Compound & Space group & Functional & n$_a$(589 nm) & Real part of the refractive index for E ∥ b at 589 nm & n$_c$(589 nm) \\
\hline
orthorhombic K$_2$CaZnAs$_2$ (potassium calcium zinc arsenide) & Ibam & r2SCAN+rVV10 shifted to the HSE06 gap & 3.25 & 3.12 & 3.30 \\